First-principles data

Ni2FeSbO6 (R3); r2SCAN+U and HSE06; clamped-ion dielectric permittivity ε(∞) 4.74; vibrational part of the static dielectric constant 7.83; RI 2.18; refractive index anisotropy (Δn) 0.027; sub-gap reflectivity R 0.137; electronic polarizability αe 13.9 Å³ per formula unit
rhombohedral F6SbTl (R-3m, No. 166), hole carriers; HSE06+SOC; Seebeck coefficient α for a doping density of 1e+18/cm³ at 900 K 831 μV K⁻¹; Seebeck coefficient α for a doping density of 1e+19/cm³ at 900 K 632 μV K⁻¹; Seebeck coefficient α for a doping density of 1e+20/cm³ at 900 K 434 μV K⁻¹; Seebeck coefficient α for a doping density of 1e+21/cm³ at 900 K 233 μV K⁻¹
tetragonal Ge2HfO8Zr (I-4m2, No. 119); r2SCAN; average volume per atom 11.7 Å^3/atom
orthorhombic BiInS4Zn (Imma, No. 74); r2SCAN+SOC (remark: The undoped crystal's own electrons and holes change the coefficient by 10 μV/K or more up to 10¹⁹ per cm³ at 900 K, and the second set's often at heavier doping and lower temperature too. Those values hang on the gap, and on giving electrons and holes the same relaxation time. r2SCAN usually makes a gap too narrow. HSE06 gives these bands a gap of 1.20 eV); intrinsic a-axis thermopower at 600 K -462 μV K⁻¹; intrinsic a-axis thermopower at 900 K -326 μV K⁻¹; Seebeck coefficient along b at zero doping and T = 600 K -281 μV K⁻¹; Seebeck coefficient along b at zero doping and T = 900 K -180 μV K⁻¹; Sc (undoped, 600 K) -355 μV K⁻¹; Sc (undoped, 900 K) -264 μV K⁻¹
trigonal Cs2F6Hf (P-3m1, No. 164), hole carriers; HSE06+SOC (remark: The holes are so heavy that they may hop rather than move in bands, which the calculation assumes); max. power factor/τ (T = 300 K) 8.6 ×10¹⁰ W/(m K² s); max. power factor/τ (T = 600 K) 10 ×10¹⁰ W/(m K² s); max. power factor/τ (T = 900 K) 9.5 ×10¹⁰ W/(m K² s)
monoclinic SSi2Te3 (Cm, No. 8); r2SCAN and r2SCAN+rVV10 (remark: signs depend on the cell's orientation); Pockels coefficient r11 1.77 pm/V; Pockels coefficient r33 -1.57 pm/V; Pockels coefficient r31 0.97 pm/V; Pockels coefficient r42 -0.85 pm/V; Pockels coefficient r23 -0.62 pm/V; Pockels coefficient r13 -0.39 pm/V
rhombohedral CaF2Sr (R-3m, No. 166), absolute temperature 300 K; r2SCAN; phonon frequency at 50% of cumulative κ_lat (grain size 100 nm) 72 cm⁻¹; phonon frequency at 90% of cumulative κ_lat (grain size 100 nm) 151 cm⁻¹
tetragonal AuSb2Sm (P4/nmm, No. 129); r2SCAN; electron-phonon coupling strength 0.50; partial λ of the lowest three phonon branches relative to λ_tot 17 %; superconducting Tc without 4f moments 0.69 K; SC transition temperature including gap anisotropy in the absence of 4f moments 0.87 K; critical temperature Tc from McMillan's formula with 4f magnetism ignored 0.81 K; Allen–Dynes Tc neglecting 4f magnetic moments 0.83 K
monoclinic SiTe (Cm, No. 8); r2SCAN and r2SCAN+rVV10; clamped-ion dielectric permittivity ε(∞) 10.3; vibrational part of the static dielectric constant 2.15; RI 3.21; refractive index anisotropy (Δn) 0.796; sub-gap reflectivity R 0.276; electronic polarizability αe 11.1 Å³ per formula unit
monoclinic GeO5Sn3 (P21, No. 4); r2SCAN; static k value 26.4
monoclinic Fe2O5Pd (C2/c, No. 15); r2SCAN+U and HSE06; clamped-ion dielectric permittivity ε(∞) 7.55; vibrational part of the static dielectric constant 9.21; RI 2.75; refractive index anisotropy (Δn) 0.210; sub-gap reflectivity R 0.218; electronic polarizability αe 13.9 Å³ per formula unit
triclinic F7PSr (P-1, No. 2), negative charge carriers (e⁻); r2SCAN+SOC; Seebeck coefficient α for a doping density of 1e+18/cm³ at room temperature -430 μV K⁻¹; Seebeck coefficient α for a doping density of 1e+19/cm³ at room temperature -237 μV K⁻¹; Seebeck coefficient α for a doping density of 1e+20/cm³ at room temperature -83 μV K⁻¹
tetragonal BaCuPS4 (I-4, No. 82); r2SCAN and r2SCAN+rVV10; frequency of the highest polar LO mode 541 cm⁻¹
monoclinic LiOH·H2O (C2/m, No. 12), absolute temperature 300 K; r2SCAN+rVV10; frequency at 50% cumulative lattice thermal conductivity 97 cm⁻¹; frequency at 90% cumulative lattice thermal conductivity 228 cm⁻¹
monoclinic O5SrTi2 (C2, No. 5); r2SCAN; vibrational Helmholtz energy A_vib at 50 K 67 meV/atom; vibrational Helmholtz energy A_vib at 100 K 65 meV/atom; vibrational Helmholtz energy A_vib at 200 K 55 meV/atom; vibrational Helmholtz energy A_vib at 298 K 39 meV/atom; vibrational Helmholtz energy A_vib at 600 K -49 meV/atom; vibrational Helmholtz energy A_vib at 1000 K -221 meV/atom
trigonal CaS3Sr2 (P-3m1, No. 164), negative charge carriers (e⁻); HSE06+SOC; Seebeck coefficient α for a doping density of 1e+18/cm³ at room temperature -495 μV K⁻¹; Seebeck coefficient α for a doping density of 1e+19/cm³ at room temperature -299 μV K⁻¹; Seebeck coefficient α for a doping density of 1e+20/cm³ at room temperature -124 μV K⁻¹; Seebeck coefficient α for a doping density of 1e+21/cm³ at room temperature -32 μV K⁻¹